| Compound | Method | Remark | Δ_rE for separately adsorbed species [eV] |
|---|---|---|---|
| dissociation step *Mo(CO)₂ → *Mo(CO) + *CO on the (111) facet of Mo | RPBE//rev-vdW-DF2 | this method puts whole depositions too far uphill | 0.05 |
| H-transfer step from adsorbed CH₃C(C)CHC(CH₃)CH₂O to the Ru(101̄1) surface, CH₃C(C)CHC(CH₃)CH₂O* → CH₃C(C)CHC(CH₃)CHO* + H* | optB88-vdW//rev-vdW-DF2 | not checked against measurements | -0.67 |